Mn5Fe (P-62m) was studied in HISS, where its DOS within ~0.2 eV of E_F equals 0.711 states/eV per atom.
Within DFT-PBEsol, Ga2S5 (I4/m) is found to have a theoretical energy band gap of 1.93 eV.